First-principles data

Compound  Space group  System  Method  Result
ScPt2Si2  No. 129  (1 0 0) surface, t_film = 7.7 Å  r2SCAN+SOC  density of states within about 0.2 eV of the Fermi energy 0.591 states/eV per atom
HfTi3C3N  No. 160  -  LDA  density of states within about 0.4 eV of the Fermi energy 0.198 states/eV per atom